DFT results

Compound & Case & Method & Remark & Result \\
\hline
amorphous Ga-Zn oxide (Ga:Zn = 1:5) & Zn atom (with a share of the trapped electrons; neighbours O at 1.96, 1.98 and 2.23 Å; nearest metal Zn at 2.42 Å; 2.22 Å from the defect) at interstitial H (charge -1; as a hydroxyl; nearest metals Zn at 2.2 Å, Zn at 2.3 Å, Zn at 2.3 Å, Zn at 2.4 Å and Zn at 2.5 Å) & r2SCAN & such values missed their lab check; a learned potential made the glass; it may ionize in a larger cell; metals trap two of the electrons, and in HSE06 such forms are almost never as stable as charge +1 & quadrupole coupling C_Q of ⁶⁷Zn 25.8 MHz; field-gradient asymmetry η 0.73 \\
amorphous InGaZnO_x (In/Ga/Zn molar ratio 2/1/3) & Zn atom (bonded to 5 O at 1.93 to 2.23 Å), pristine, quenched model 5 & r2SCAN & such values missed their lab check; a learned potential made the glass & quadrupole coupling C_Q of ⁶⁷Zn -25.4 MHz; field-gradient asymmetry η 0.22 \\
amorphous InZnO_x (In/Zn = 1/5) & Zn atom (bonded to 4 O; 3.57 Å from the defect) (the lower in coupling of 2 such) at an O vacancy (charge 0; the missing O was bonded to 1 In and 3 Zn; nearest metals Zn at 1.7 Å, Zn at 1.7 Å, Zn at 1.7 Å, In at 2.5 Å and In at 3.4 Å) & r2SCAN & such values missed their lab check; a learned potential made the glass & quadrupole coupling C_Q of ⁶⁷Zn 15.9 MHz; field-gradient asymmetry η 0.67 \\
amorphous In-Zn oxide (In:Zn = 1:2) & Zn atom (bonded to 4 O; to 5 O without the defect; 3.80 Å from the defect) at interstitial H (charge -1; as a hydroxyl; nearest metals Zn at 2.4 Å, Zn at 2.4 Å, Zn at 2.4 Å, Zn at 2.4 Å and In at 2.5 Å) & HSE06 on r²SCAN geometries & such values missed their lab check; a learned potential made the glass; it may ionize in a larger cell; metals trap two of the electrons, and in HSE06 such forms are almost never as stable as charge +1 & quadrupole coupling C_Q of ⁶⁷Zn -37.9 MHz \\
amorphous GaZnO_x (Ga/Zn = 2/1) & Zn atom (bonded to 5 O at 1.96 to 2.23 Å), pristine, quenched model 3 & r2SCAN & such values missed their lab check; a learned potential made the glass & quadrupole coupling C_Q of ⁶⁷Zn 23.4 MHz; field-gradient asymmetry η 0.62 \\
amorphous InZnO_x (In/Zn = 1/3) & Zn atom (neighbours O at 1.91, 1.99 and 2.07 Å; H at 1.62 Å; nearest metal Zn at 2.74 Å; 1.62 Å from the defect) at interstitial H (charge -1; as H on metal; nearest metals Zn at 1.6 Å, Zn at 1.7 Å, Zn at 2.0 Å, Zn at 2.6 Å and Zn at 3.4 Å) & HSE06 on r²SCAN geometries & such values missed their lab check; a learned potential made the glass; usually not the lowest form at this charge; the sign means little, as η is near 1 & quadrupole coupling C_Q of ⁶⁷Zn -19.7 MHz; field-gradient asymmetry η 0.99 \\
amorphous Ga-Zn oxide (Ga:Zn = 1:1) & Zn atom (bonded to 4 O at 1.91 to 1.98 Å), defect-free, quenched sample 8 & r2SCAN & such values missed their lab check; a learned potential made the glass & quadrupole coupling C_Q of ⁶⁷Zn 12.0 MHz; field-gradient asymmetry η 0.82 \\